hexagonal Na3P, (10-10) surface plane, d_slab = 8.5 Å
functional: DFT (LDA)
remark: doubtful: it includes the strain energy of another functional's geometry
specific surface energy: 0.79 J/m2

hafnium zirconium molybdenum carbide HfZr2MoC4 (space group C2/m, monoclinic), (010) surface plane, d_slab = 4.8 Å
functional: DFT (r2SCAN)
remark: doubtful: it includes the strain energy of another functional's geometry
specific surface energy: 3.27 J/m2

SrSnS2 (space group Cm), (010) surface, 5.9 Å film
functional: hybrid DFT (HSE06)
specific surface energy: 0.18 J/m2

W-Cr compound WCr4 (space group I4/m, tetragonal), (110) surface plane, d_slab = 9.2 Å
functional: MACE-MPA-0 (machine-learned potential)
specific surface energy: 3.37 J/m2

rock salt UAs, (001) surface plane, d_slab = 11.4 Å
functional: MACE-MPA-0 (machine-learned potential)
specific surface energy: 0.93 J/m2

cesium indium bromide CsInBr3 (space group R-3, rhombohedral), (10-10) surface plane, d_slab = 9.4 Å
functional: DFT (LDA)
remark: doubtful: it includes the strain energy of another functional's geometry
specific surface energy: 0.24 J/m2

HgZnTe2 (space group Pmn21), (100) surface, 8.9 Å film
functional: r²SCAN+rVV10
specific surface energy: 0.32 J/m2

Co-Zn-Al compound Co2ZnAl3 (space group P4/mmm, tetragonal), (110) surface plane, d_slab = 8.1 Å
functional: DFT (r2SCAN)
specific surface energy: 1.61 J/m2